Computed values

Formula; Case; Functional; Remark; Result
bare Si(100) slab with p(2×2) dimer buckling; C atom (bonded to 3 H and C) of intact adsorbed BuSH, coverage 0.85 per nm²; r2SCAN ΔSCF on r2SCAN+rVV10 geometries; not checked against measurements; "core-level C 1s binding-energy shift (relative to C bonded to 3 H and C in gaseous BuSH) -0.87 eV; initial-state part of the C 1s shift (relative to C bonded to 3 H and C in gaseous BuSH) 0.85 eV; final-state (screening) part of the C 1s shift (relative to C bonded to 3 H and C in gaseous BuSH) -1.72 eV"
hydroxylated α-cristobalite SiO2(101) (single silanols, 4.9 OH/nm²); "C atom (in C4H10AlO4; bonded to H, O and 2 C) of the adsorbed product of the step O-AlMe(OiPr)* + O3 → O-Al(OiPr)(OOOMe)* (earlier: AlMe2(OiPr) monomer binds at O-H and loses Me as CH4), coverage 0.61 per nm²"; PBEsol ΔSCF on r2SCAN+rVV10 geometries; "not checked against measurements; the product may have lower forms"; C 1s BE shift from gas-phase DMAI (reference atom: C bonded to H, O and 2 C) 0.03 eV
bare Mo(110); C atom (bonded to 2 H, O and C) of intact adsorbed SiMe3(OEt), coverage 0.89 per nm²; RPBE ΔSCF on r2SCAN+rVV10 geometries; not checked against measurements; core-level C 1s binding-energy shift (relative to C bonded to 2 H, O and C in gaseous SiMe3(OEt), after adding the adsorbate-free surface's work function) -0.95 eV
clean α-Al2O3(0001); C atom (bonded to 3 H and C) of intact adsorbed EtSH, coverage 0.73 per nm²; PBEsol ΔSCF on r2SCAN+rVV10 geometries; not checked against measurements; C 1s binding energy shift relative to C bonded to 3 H and C in gas-phase ethanethiol -0.39 eV